{"formula": "zinc-blende Si0.5Ge0.5", "case": "W in an interstitial position, alloy with ordered site occupancy, spin-only moment 1 μ_B at charge state +1, 0 μ_B at charge state 0", "xc": "r²SCAN", "remark": "this method missed its lab check", "transition level ε(+/0) measured from the VBM [eV]": 0.10, "transition level ε(+/0) measured down from the CBM [eV]": 0.67}
{"formula": "wurtzite indium mononitride", "sg": "P63mc", "case": "Cl in an interstitial position", "xc": "HSE06 + a hydrogenic model with r2SCAN's band mass", "remark": "an unsure finite-size correction; a lower state may be missing; this method missed its lab check", "transition level ε(+/0) measured from the VBM [eV]": 0.68, "transition level ε(+/0) measured down from the CBM [eV]": 0.00}
{"formula": "zircon-type hafnium(IV) silicate", "case": "O vacancy, total spin moment of 1 μB in the +1 charge state and 0 μB in the 0 charge state", "xc": "r²SCAN", "remark": "one charge is never the lowest (negative U); this method missed its lab check", "transition level ε(+/0) measured from the VBM [eV]": 2.27, "transition level ε(+/0) measured down from the CBM [eV]": 3.73}
{"formula": "indium atom replacing silicon in a free-standing MoSi2N4 monolayer", "xc": "r2SCAN+rVV10 + spin-orbit coupling", "remark": "a carrier spreads over the cell; such values missed their lab check", "transition level ε(0/-) measured from the VBM [eV]": 0.40, "transition level ε(0/-) measured down from the CBM [eV]": 1.50, "(0/-1) charge transition level relative to the vacuum level [eV]": -5.07}